crystal, space group, case, method, remark, result
(221)[1-10] Σ9 symmetric tilt grain boundary in fcc gold, -, -, DFT-PBEsol, the same calculation in r2SCAN missed its lab check, "grain-boundary energy, γGB 0.422 J/m2"
amorphous 1:2:1 indium-gallium-zinc oxide, -, "Ga atom (bonded to 4 O at 1.82 to 1.85 Å), defect-free quenched configuration #3", LAK on r2SCAN geometries, such values missed their lab check; a learned potential made the glass, ⁷¹Ga quadrupolar coupling constant C_Q -12.1 MHz
amorphous In-Zn-O with In:Zn = 1:1, -, "In atom (bonded to 5 O; 2.98 Å from the defect) at interstitial H (charge -1; as a hydroxyl; nearest metals Zn at 2.0 Å, In at 2.4 Å, In at 2.7 Å, In at 2.7 Å and In at 3.0 Å)", LAK on r2SCAN geometries, "such values missed their lab check, which had only other elements; a learned potential made the glass; metals trap two of the electrons, and in HSE06 such forms are almost never as stable as charge +1", C_Q (e²qQ/h) of ¹¹⁵In 167 MHz
palladium bismuth selenide (Pd3Bi2Se2), No. 12, "r2SCAN-relaxed structure, c < b < a", r2SCAN + spin-orbit coupling, -, average carrier speed at the Fermi level 4.93 ×10⁵ m/s